{"formula": "monoclinic La4AsPTe2", "sg": "P2/m", "xc": "r²SCAN+rVV10", "states at the Fermi level per eV per atom of its element (Te 5p)": 0.074}